the reaction Mo((CH3)3CN)2(N(CH3)2)* → Mo((CH3)3CN)(N(CH3)2)* + (CH3)3CN* on Mo/N-terminated β-Mo2N(001) was studied in rev-vdW-DF2 (remark: the program warned about an electronic state; the barrier may be too low, as DFT didn't follow the whole path), where its Mo-N distance in the transition state (breaking bond) equals 2.83 Å, its magnitude of the transition state's imaginary frequency (rigid slab) equals 44 cm-1, its net Bader charge on the adsorbate in the transition state equals -1.17 e and its zero-point correction to the forward barrier equals -0.01 eV.

The reaction HF(g) → F(surface) + 1/2 H2(g) on F/Mo(110) with 28.6 F atoms nm⁻² adsorbed on the originally clean surface (0.84 nm² supercell) was studied in rev-vdW-DF2//r2SCAN+rVV10 (remark: r2SCAN+rVV10 missed its lab check; a rebuilt layer, which a real surface needn't reach), where its mean reaction energy (from zero up to this coverage) equals -0.69 eV.

Within PBE0-D3(BJ), the gas-phase reaction SnH3Cl → SnH2Cl + H is found to have a Sn-H distance to the leaving ligand in the reactant of 1.702 Å, a total Wiberg-Mayer bond order to the leaving ligand of 0.93, a relaxed force constant of the bond that breaks of 226 N/m, a Bader charge on the leaving ligand in the reactant of -0.32 e and an electronic dissociation energy to unrelaxed fragments of 315 kJ/mol.

the (32-51) twin grain boundary in WC-structured MoP was studied in PBEsol + Landauer transport (remark: the same calculation in r2SCAN missed its lab check on pure metals' clean boundaries), where its specific resistance equals 2.69 fΩ m², its mean electron reflection probability equals 62.8 % and its Landauer conductance per area equals 0.2335 ×10¹⁵ S/m².

Within r2SCAN+rVV10, the band of the rock of SiH2 bonded to Cl and Ge (one mode per cell) at the reacting site after the step SiH2Cl2(g) → SiH2Cl* + Cl* (at the two atoms of one dimer (bare Si and bare Ge)) on Si(001)-(2×1):H surface (termination intact outside the sites involved) (2.4 nm² surface cell) (remark: not checked against measurements; this method's intensities are noisy on Si and Ge, and weak ones by twofold or more; the product may have lower forms) is found to have an infrared intensity (per cell, field normal to the surface) of 0.1 km/mol.

Within DD-r2SCAN, Cr on Ga's site in InGaZnO4 (space group P2/m) (with its cations ordered, in its lowest form at each charge) (remark: not checked against measurements) is found to have a relaxation volume (charge +2, Fermi level at the valence band top) of 4.4 Å³ and a relaxation volume (charge +2, Fermi level at the conduction band bottom) of 11.8 Å³.

An O atom (bonded to 2 In and 2 Zn; 3.71 Å from the defect) at interstitial H (charge +1; as a hydroxyl; nearest metals Zn at 2.3 Å, In at 2.4 Å, In at 2.5 Å, Zn at 2.6 Å and In at 3.0 Å) in amorphous indium gallium zinc oxide with an atomic ratio of In:Ga:Zn = 5:1:6 was studied in r²SCAN (remark: not checked against measurements; a learned potential made the glass; without the cell's charged background, about 0.2 eV higher per unit of positive charge; with the core hole its sign may differ), where its initial-state O 1s binding-energy shift (relative to its element's mean in the defect-free film) equals 0.26 eV and its initial-state O 1s binding-energy shift (relative to the same atom without the defect) equals 0.25 eV.

Within rev-vdW-DF2//r2SCAN+rVV10, the reaction SiH2(g) → SiH2* (addition to dangling bonds; one Si atom bonds to the bare site) at a bare Si atom at a step's edge on stepped 4H-SiC(000-1) surface with bilayer steps, H-terminated except at the reaction site (with an H-terminated Si neighbour, 2.62 nm² supercell) (remark: not checked against measurements; a structure isn't fully relaxed) is found to have a reaction energy (from the separated reactants to the product) of -2.50 eV.

Within ωB97X-D3(BJ), the gas-phase ligand exchange Pt(CH3)3Cp + AlH3 → PtH(CH3)3 + AlH2Cp is found to have a transition-state entropy at 298 K and 1 bar (relative to the separated reactants, singlet path, step 1 of 2) of -169.7 J/(mol K) and a zero-point contribution to the transition-state enthalpy (relative to the separated reactants, singlet path, step 1 of 2) of 8.9 kJ/mol.

Within optB88-vdW//r2SCAN+rVV10, the reaction Ru(chd)(CO)3 → Ru(chd)(CO)2* + CO* (Ru(chd)(CO)3 = tricarbonyl(1,3-cyclohexadiene)ruthenium) at a full inhibitor layer of butanal (bound by butanal → C4H7O* + ½ H2; 5.6 per nm²) on TiN(100) (clean surface) (surface cell area 1.78 nm²) (remark: not checked against measurements; a structure isn't fully relaxed; from a constrained structure, not a true saddle) is found to have a transition-state energy (relative to the separated reactants) of 4.57 eV and a shift of the transition-state energy by the inhibitor (inhibited less uninhibited surface, each at its best site) of 5.32 eV.

Within r2SCAN+rVV10//rev-vdW-DF2, the reaction Ru(PhEt)(chd)* → Ru(chd)* + PhEt* on Ru(0001) precovered with 0.6 PhEt per nm² (1.59 nm² cell, PhEt: ethylbenzene, chd: 1,3-cyclohexadiene) (remark: the same calculation in rev-vdW-DF2 missed its lab check on clean surfaces' barriers; any barrier to entering the layer is left out; DFT didn't follow the whole path) is found to have an energy of the transition state relative to the gas-phase reactant of -1.03 eV.

Within HSE06 (partly with r2SCAN force constants) + T-matrix and Boltzmann transport, interstitial Li in zinc-blende GeSi (space group F-43m) (ordered model, charge +1, no free-carrier scattering, 1e20 defects/cm³) (remark: the same calculation in r2SCAN missed its lab check on dopants that give free carriers; the real, disordered material conducts heat much less well) is found to have a lattice thermal conductivity at 300 K (with only the defect's force-constant change, as if it had no mass) of 110 W/(m K).